First-principles data

- Al₂GaRhSc₃Sn₂, (010) slab, ~12 Å slab cut parallel to {10-10} of the hexagonal parent structure, with Zr occupying the outermost Sc sites: r²SCAN density of states within about 0.2 eV of the Fermi energy 0.248 states/eV per atom
- Al₂Au₆Cu (Fmmm, No. 69): vdW-DF2 density of states within about 0.2 eV of the Fermi energy 0.278 states/eV per atom